DFT results

At the PBEsol level, AgIn8Bi2 (No. 12) shows a minimum first-shell distance around Bi of 3.249 Å and a longest Bi bond length in the first coordination shell of 3.944 Å.
According to PBEsol, AgBi2S3Cl (P21/m) has a minimum first-shell distance around Bi of 2.601 Å and a longest Bi bond length in the first coordination shell of 3.219 Å.
According to r²SCAN, BiO2 (No. 15) has a minimum first-shell distance around Bi of 2.091 Å and a longest Bi bond length in the first coordination shell of 2.316 Å.